Simulation summary

With PBEsol ΔSCF on r2SCAN+rVV10 geometries, we obtain for a surface C atom (bonded to 3 H, and to C of the adsorbate; 1.4 Å above the adsorbate-free surface's top heavy atom) beside reacted acetone (turned into C4H9O (with CH3 from the slab, on Si)) on a-SiO₂ (4.1 Si-CH₃/nm²) (0.69 nm⁻² coverage) (remark: its lab check passed, but had no case like this; one small patch, and a learned potential made the glass; other products may be lower) a BE(C 1s) relative to E_vac of the surface prior to adsorption (single-line experimental calibration) of 289.98 eV.